Calculated properties

formula  method  remark  bond dissociation energy (BDE) at 0 K [eV]
the gas-phase dissociation BH(NHMe)2 → B(NHMe)2 + H  r2SCAN-D4//ωB97X-D3(BJ)  not checked against measurements  4.35
gas-phase dissociation PbMe2 → PbMe + CH3  ωB97M-V//ωB97X-D3(BJ)  not checked against measurements  1.88